AgSnCrSe<sub>3</sub> (Cmcm), (010) surface, thickness t = 14.4 Å / GGA-PBEsol / density of states within about 0.2 eV of the Fermi level 0.215 states/eV per atom / spin polarisation near the Fermi level 92.23 % / largest spin moment on one atom 2.901 μB
Ag2AuGaF6 (C2/m), neutral Cu interstitial, 30-atom cell / r²SCAN / largest shift of a host atom 0.724 Å
MgRh2, (10-10) film, about 13 Å thick, with In for the outermost Mg / GGA-PBEsol / theoretical band gap 0.00 eV
ScInGaN<sub>3</sub> (Cm), Ti-on-Sc substitution (Ti<sub>Sc</sub>) (site 1 of 2), substituted fraction x = 1/6 / r2SCAN+rVV10+SOC / theoretical widest gap near the Fermi level 1.721 eV / theoretical gap between filled and empty levels 0.000 eV
RhAl<sub>3</sub> (Cmcm) / r²SCAN / lattice constant a 4.253 Å / lattice constant b 7.366 Å / lattice constant c 7.740 Å / density 5.036 g/cm³ / mean distance to the nearest neighbour 2.501 Å / mean distance from Rh to its 11 nearest neighbours 2.654 Å
Au5Zn4Al (P4/mmm), (110) surface, 8.9 Å film / r²SCAN / density of states within about 0.2 eV of the Fermi level 0.258 states/eV per atom
SnGe3Se3Te (R3m), Ga substituting for Sn, 1 in 4 / optB88-vdW (remark: doubtful: it includes the strain energy of another functional's geometry) / substitution energy 0.17 eV
GaAl<sub>3</sub>As<sub>3</sub>Sb (Amm2), Cd-on-Al substitution (Cd<sub>Al</sub>) (next to 2 As and 2 Sb), substituted fraction x = 1/12 / PET-OMat-S (machine-learned potential) / substitution energy 1.07 eV
TiNbCN (P-6m2), P-on-C substitution (P<sub>C</sub>) (next to 5 Nb), dopant: P, 8.33% / r²SCAN / density of states within about 0.4 eV of the Fermi level 0.477 states/eV per atom
ScZnSn (Pnma) / r²SCAN / volume 20.1 Å³ per atom
Sc<sub>2</sub>PtPd (Fm-3m) / r²SCAN / lattice constant a 6.573 Å
Ti4IrRh (P4/mmm) / vdW-DF-cx / density of states within about 0.4 eV of the Fermi level 0.596 states/eV per atom
Co<sub>6</sub>CuAg (Pmm2) / LDA / net magnetic moment 1.22 μB per atom
Ti2Fe3Sb2 (R3m) / MACE-MPA-0 (machine-learned potential) / elastic constant C44 74.26 GPa / Poisson's ratio (Hill average) 0.333 / longitudinal speed of sound in a polycrystal 6.020 km/s / transverse speed of sound in a polycrystal 3.012 km/s / elastic Debye temperature 408.3 K
Rb<sub>2</sub>Ag<sub>2</sub>SeTe (P-6m2), Pt-on-Ag substitution (Pt<sub>Ag</sub>) (next to 3 Te), substituted fraction x = 1/8 / r2SCAN+rVV10 / substitution energy 0.52 eV
Sr<sub>2</sub>MgAu<sub>4</sub>Ge<sub>3</sub> (P-4m2), neutral vacant Au site (Va<sub>Au</sub>) (site 3 of 3), 30-site supercell / r2SCAN+rVV10 / density of states within about 0.4 eV of the Fermi level 0.401 states/eV per atom
corundum-type V2O3 (R-3c), Li substituting for V, 1 in 16 / r²SCAN / lattice constant a 4.954 Å / lattice constant c 13.94 Å / mean distance from the doped site to its 6 nearest neighbours 2.135 Å / change in volume per atom -1.263 %
Fe3ZnAl4 (P4/mmm), neutral Al-on-Fe antisite (site 1 of 3), 32-atom cell, from the pure elements / BEEF-vdW (remark: doubtful: it includes the strain energy of another functional's geometry) / formation energy 1.12 eV
Sc<sub>8</sub>As<sub>3</sub>Te<sub>4</sub>S (R-3m), neutral vacant As site (Va<sub>As</sub>), vs. pure elements, 32 atoms/cell / PET-MAD-S 1.6 (machine-learned potential) / formation energy 4.11 eV
VTaO<sub>4</sub> (P2<sub>1</sub>/c), (010) surface, thickness t = 7.0 Å / GAM / ionization potential 5.32 eV
ScZrTaO<sub>6</sub> (P4<sub>2</sub>nm), (100) surface, thickness t = 7.2 Å / r2SCAN+D3(BJ) / electron affinity 4.04 eV
MnCu4S5 (I-4) / GGA-PBEsol / bulk modulus 96 GPa
RaCa2Sb2 (P-3m1) / PET-MAD-S 1.6 (machine-learned potential) / volume 40.8 Å³ per atom
TiGeO<sub>4</sub> (P2<sub>1</sub>2<sub>1</sub>2), Ga-on-Ge substitution (Ga<sub>Ge</sub>), substituted fraction x = 1/8 / HSE (remark: doubtful: the run may have ended in a false, metastable or unconverged electronic or spin state) / theoretical widest gap near the Fermi level 3.663 eV / theoretical gap between filled and empty levels 0.000 eV
LiUFe<sub>4</sub>P<sub>4</sub> (Cmmm), S-on-P substitution (S<sub>P</sub>) (site 1 of 2), dopant: S, 25% / HSE / density of states within about 0.4 eV of the Fermi level 0.405 states/eV per atom
SbSe<sub>2</sub> (R-3m), free-standing 2D crystal, 1-layer slab / LDA / formation energy -0.05 eV per atom
MgCd<sub>2</sub>SnO<sub>4</sub> (Amm2), neutral Cd on the Mg site (Cd<sub>Mg</sub>), 32-site supercell / r2SCAN+D3(BJ) / mean outward shift of the defect site's first shell of neighbours 0.169 Å / largest shift of a host atom 0.193 Å
Nb<sub>5</sub>IrRh<sub>4</sub> (P4/mmm), (101) surface, thickness t = 5.6 Å / HISS / theoretical band gap 0.00 eV
SrCaSSe (R3m), neutral vacant S site (Va<sub>S</sub>), vs. pure elements, 28 atoms/cell / r2SCAN+D3(BJ)-ATM / formation energy 5.60 eV
Sr<sub>2</sub>Ni<sub>3</sub>, (100) slab, ≈8 Å thick, Sr → Ca substitution at the outermost Sr sites / HISS (remark: doubtful: the cells may be in different spin or electronic states, so their differences needn't come from the stated change) / density of states within about 0.2 eV of the Fermi level 0.329 states/eV per atom
YMoN3 (C2/c), (001) surface, 5.8 Å film / HISS+SOC (remark: doubtful: it includes the strain energy of another functional's geometry) / surface energy 1.37 J/m²
SbTe (P-3m1) / B3PW91 (remark: doubtful) / theoretical widest gap near the Fermi level 0.352 eV / theoretical gap between filled and empty levels 0.352 eV